First-principles data

Task: estimate the r²SCAN+rVV10 result for a substitutional silicon impurity at the antimony site in SnCs$_{2}$Sb$_{2}$ (space group C2/c) (1 in every 12 substituted) (remark: doubtful: it includes the strain energy of another functional's geometry).
Answer: ΔE$_{sub}$ 1.63 eV

Q: What does optB86b-vdW give for P substituting for As in CaNi2SiAs (space group I4mm) (1 in 5) (remark: doubtful: it includes the strain energy of another functional's geometry)?
A: The ΔE$_{sub}$ is -0.55 eV.

Task: estimate the HSE result for a substitutional sodium impurity at the cadmium site in cadmium indate (CdIn$_{2}$O$_{4}$) (space group I4$_{1}$/amd) (1 in every 4 substituted) (remark: doubtful: it includes the strain energy of another functional's geometry).
Answer: ΔE$_{sub}$ 1.70 eV

Task: estimate the MACE-MPA-0 (machine-learned potential) result for Cu substituting for Ag (next to 12 Ag) in Ag2Al (space group P4/nmm) (1 in 16).
Answer: ΔE$_{sub}$ 0.36 eV

Q: What does r²SCAN give for a substitutional titanium impurity at the yttrium site (17-fold site) in Ga$_{8}$Ag$_{3}$Y$_{3}$ (space group C2/m) (1 in every 6 substituted) (remark: doubtful)?
A: The ΔE$_{sub}$ is 2.06 eV.

Q: What does r²SCAN give for a substitutional gold impurity at the cobalt site (next to 9 Co, 1 Fe and 2 Ni) in Ni$_{2}$Co$_{7}$Fe (space group P-1) (1 in every 21 substituted)?
A: The ΔE$_{sub}$ is 0.84 eV.

Q: What does LDA give for a substitutional iodine impurity at the sulfur site (site 1 of 2) in Ge$_{4}$SSe$_{3}$ (space group Pm) (1 in every 4 substituted) (remark: doubtful: it includes the strain energy of another functional's geometry)?
A: The ΔE$_{sub}$ is 0.68 eV.

Q: What does r²SCAN give for a substitutional tin impurity at the aluminum site in purple plague (AuAl$_{2}$) (space group Fm-3m) (1 in every 16 substituted)?
A: The ΔE$_{sub}$ is 0.89 eV.

Task: estimate the HSE result for a substitutional aluminum impurity at the zinc site in Sn$_{2}$Zn$_{2}$Ba$_{3}$ (space group C2/m) (1 in every 8 substituted).
Answer: ΔE$_{sub}$ 0.10 eV

Task: estimate the r²SCAN result for a substitutional lanthanum impurity at the barium site in CuBa$_{2}$O$_{3}$ (space group Immm) (1 in every 10 substituted) (remark: doubtful: a missing or small moment may come from starting with too little spin, or none).
Answer: ΔE$_{sub}$ -1.95 eV

Q: What does HSE give for a substitutional lithium impurity at the zinc site in Zn$_{2}$TiMg (space group P4/mmm) (1 in every 16 substituted)?
A: The ΔE$_{sub}$ is 0.69 eV.

Task: estimate the HSE result for a substitutional silver impurity at the gold site in AuBe$_{12}$ (space group I4/mmm) (1 in every 4 substituted).
Answer: ΔE$_{sub}$ 0.54 eV

Task: estimate the GGA-PBEsol result for a substitutional copper impurity at the nickel site in NiRhLaSi$_{2}$ (space group I-4m2) (1 in every 5 substituted).
Answer: ΔE$_{sub}$ 0.60 eV

Q: What does r²SCAN give for a substitutional copper impurity at the magnesium site in ZnTiMg (space group P4/nmm) (1 in every 8 substituted)?
A: The ΔE$_{sub}$ is 0.12 eV.

Task: estimate the SevenNet-0 (machine-learned potential) result for a substitutional gold impurity at the vanadium site in CsCl-type RuV (1 in every 16 substituted).
Answer: ΔE$_{sub}$ 1.14 eV

Task: estimate the GGA-PBEsol result for a substitutional tin impurity at the indium site in InAuMg (space group F-43m) (1 in every 16 substituted) (remark: doubtful).
Answer: ΔE$_{sub}$ -0.27 eV

Task: estimate the r²SCAN result for a substitutional tellurium impurity at the sulfur site (site 1 of 7) in ZrHf$_{3}$S$_{7}$Se (space group P3m1) (1 in every 28 substituted) (remark: doubtful: it includes the strain energy of another functional's geometry).
Answer: ΔE$_{sub}$ 1.28 eV

Task: estimate the AM05+SOC result for a substitutional barium impurity at the lanthanum site in RhLaMgGe$_{2}$ (space group I-4m2) (1 in every 5 substituted) (remark: doubtful: it includes the strain energy of another functional's geometry).
Answer: ΔE$_{sub}$ 1.61 eV

Task: estimate the r²SCAN result for a substitutional manganese impurity at the scandium site (14-fold site) in Sc$_{5}$Ge$_{3}$ (space group Fmmm) (1 in every 20 substituted) (remark: doubtful: the cells may be in different spin or electronic states, so their differences needn't come from the stated change).
Answer: ΔE$_{sub}$ 0.65 eV

Task: estimate the HSE result for a substitutional germanium impurity at the tin site (site 3 of 3) in Sn$_{4}$Zn$_{3}$AgCa$_{2}$ (space group C222) (1 in every 12 substituted) (remark: doubtful: it includes the strain energy of another functional's geometry).
Answer: ΔE$_{sub}$ -0.01 eV

Q: What does r²SCAN give for a substitutional ruthenium impurity at the iridium site in ullmannite-type IrSbSe (1 in every 8 substituted)?
A: The ΔE$_{sub}$ is 1.10 eV.

Q: What does GGA-PBEsol give for a substitutional antimony impurity at the tin site (site 2 of 2) in Sn$_{3}$Si$_{5}$ (space group I-42m) (1 in every 15 substituted) (remark: doubtful)?
A: The ΔE$_{sub}$ is 0.70 eV.

Task: estimate the r²SCAN+SOC result for a substitutional antimony impurity at the selenium site (site 4 of 7) in Sn$_{2}$Pb$_{6}$Se$_{7}$Te (space group Pm) (1 in every 14 substituted) (remark: doubtful: it includes the strain energy of another functional's geometry).
Answer: ΔE$_{sub}$ 1.49 eV

Q: What does HSE give for a substitutional hafnium impurity at the lanthanum site in Ta$_{2}$LaN$_{4}$ (space group Cmcm) (1 in every 6 substituted)?
A: The ΔE$_{sub}$ is 0.68 eV.

Task: estimate the BEEF-vdW result for a substitutional aluminum impurity at the manganese site in lithium manganese phosphate (LiMnPO$_{4}$) (space group Cmcm) (1 in every 4 substituted) (remark: not the ground state; doubtful: it includes the strain energy of another functional's geometry).
Answer: ΔE$_{sub}$ -0.33 eV

Task: estimate the SevenNet-l3i5 (machine-learned potential) result for a substitutional titanium impurity at the tungsten site (site 4 of 4) in W$_{7}$Nb (space group P4/mmm) (1 in every 28 substituted).
Answer: ΔE$_{sub}$ -0.41 eV

Q: What does BEEF-vdW give for O substituting for C in TiTa2C2 (space group C2/c) (1 in 12) (remark: doubtful: it includes the strain energy of another functional's geometry)?
A: The ΔE$_{sub}$ is -2.19 eV.

Task: estimate the LAK result for a substitutional cadmium impurity at the lithium site in CaLiSb (space group Pnma) (1 in every 8 substituted) (remark: doubtful: it includes the strain energy of another functional's geometry).
Answer: ΔE$_{sub}$ 1.55 eV

Task: estimate the r²SCAN result for a substitutional mercury impurity at the gallium site (next to 2 Al and 3 Ga) in AlGa$_{6}$La (space group P4/mmm) (1 in every 24 substituted).
Answer: ΔE$_{sub}$ 0.30 eV

Q: What does r²SCAN+SOC give for a substitutional cadmium impurity at the zinc site in ZnMg$_{2}$O$_{3}$ (space group P4$_{2}$/mmc) (1 in every 8 substituted)?
A: The ΔE$_{sub}$ is 1.08 eV.

Q: What does r²SCAN give for a substitutional antimony impurity at the selenium site in SnCd$_{2}$Se$_{4}$ (space group I-42m) (1 in every 20 substituted)?
A: The ΔE$_{sub}$ is 1.85 eV.

Q: What does GGA-PBEsol give for a substitutional antimony impurity at the germanium site (site 2 of 3) in Sn$_{2}$Ge$_{3}$ (space group C2/m) (1 in every 18 substituted)?
A: The ΔE$_{sub}$ is 0.35 eV.